Computed values

With PBEsol (partly with r2SCAN force constants) + T-matrix and Boltzmann transport, we obtain for Cu_{Hf} in monoclinic hafnium oxide (space group #14) (charge -2, 1 unpaired electron, Cu relaxed off the site, no free-carrier scattering, averaged over directions) (remark: the same calculation in r2SCAN missed its lab check on dopants that give free carriers; the defect's scattering is probably a little low; leaves out scattering by the defect's spin or reorientation; the host's anharmonic force constants fit less well than usual) a defect concentration for a 10% reduction in lattice thermal conductivity at 300 K of 3.3e+19 per cm³ and a defect concentration for a 50% reduction in lattice thermal conductivity at 300 K of 4.9e+20 per cm³.

Calculations on Ca_{C} in 4H-silicon carbide (4H polytype, hexagonal (h) C site, charge +3, 1 unpaired electron, Ca relaxed off the site, no free-carrier scattering, averaged over directions) with HSE06 (partly with r2SCAN force constants) + T-matrix and Boltzmann transport (remark: the same calculation in r2SCAN missed its lab check on dopants that give free carriers; the defect's scattering is probably a little low; leaves out scattering by the defect's spin or reorientation; may not be converged in the phonon mesh; rough, as its electronic state depends on the k-points) yield a defect concentration for a 10% reduction in lattice thermal conductivity at 300 K of 1.7e+18 per cm³ and a defect concentration for a 50% reduction in lattice thermal conductivity at 300 K of 2.4e+19 per cm³.

With r2SCAN + T-matrix and Boltzmann transport, we obtain for Sn_{Zn} in zinc-blende ZnTe (neutral, Sn relaxed off the site, like an interstitial beside a vacancy) (remark: this method missed its lab check) a defect concentration for a 10% reduction in lattice thermal conductivity at 300 K of 5.8e+18 per cm³ and a defect concentration for a 50% reduction in lattice thermal conductivity at 300 K of 7.8e+19 per cm³.

Calculations on W_{i} in zinc-blende boron phosphide (space group #216) (neutral) with r2SCAN + T-matrix and Boltzmann transport (remark: this method missed its lab check; rough, as a distortion around the defect is nearly unstable; its structure depends on the supercell's size) yield a defect concentration for a 10% reduction in lattice thermal conductivity at 300 K of 4.4e+17 per cm³ and a defect concentration for a 50% reduction in lattice thermal conductivity at 300 K of 7.5e+18 per cm³.

With HSE06 (partly with r2SCAN force constants) + T-matrix and Boltzmann transport, we obtain for interstitial Mg in wurtzite AlN (space group P63mc) (neutral, averaged over directions) (remark: the same calculation in r2SCAN missed its lab check) a defect concentration for a 10% reduction in lattice thermal conductivity at 300 K of 2.9e+18 per cm³ and a defect concentration for a 50% reduction in lattice thermal conductivity at 300 K of 4.3e+19 per cm³.

With HSE06 (partly with r2SCAN force constants) + T-matrix and Boltzmann transport, we obtain for B_{O} in wurtzite beryllium oxide (space group #186) (charge -3, no free-carrier scattering, averaged over directions) (remark: the same calculation in r2SCAN missed its lab check on dopants that give free carriers; the defect's scattering is probably a little low) a defect concentration for a 10% reduction in lattice thermal conductivity at 300 K of 4.4e+18 per cm³ and a defect concentration for a 50% reduction in lattice thermal conductivity at 300 K of 5.2e+19 per cm³.